Computed values

r2SCAN meta-GGA run on Sc₂ON (R3̄m), rich: Sc finished: surface energy of the most stable facet and termination in the Sc-rich limit = 1.39 J/m^2